DFT results

| Crystal | System | Theory | Remark | Result |
|---|---|---|---|---|
| Al in place of W at the WSi<sub>2</sub>(110) (tetragonal) / TiN(111) (Ti-terminated) coincidence interface | solute coverage 1 atom per 0.71 nm², 4:9 coincidence cell, 0.2° rotation, TiN strained 1.2% and 0.4% | DFT (r2SCAN) | not checked against measurements; an idealized interface, with no sites tried inside the TiN | segregation energy from a substitutional site in bulk WSi2 (negative if bound) (most stable site) -2.24 eV |
| Co on Si sites at the (211) twin boundary in C11b WSi<sub>2</sub> | one impurity atom per 0.85 nm² | DFT (r2SCAN) | not checked against measurements; may not be fully relaxed; the solute relaxes over 1 Å off that site | segregation energy from a substitutional site in bulk WSi2 (negative if bound) (most stable site) -2.06 eV |
| Ti substituting for Si at the coincidence interface of tetragonal WSi2(110) with Ta-terminated WC-type TaN(0001) | substituting for Si 1.0 Å from the interface plane, one solute atom per 0.71 nm², matched at 4:9 surface cells, rotated by 0.2°, TaN strained by 3.1% and 2.3% | DFT (r2SCAN) | not checked against measurements; an idealized interface, with no sites tried inside the TaN | segregation energy from a substitutional site in bulk WSi2 (negative if bound) -1.19 eV |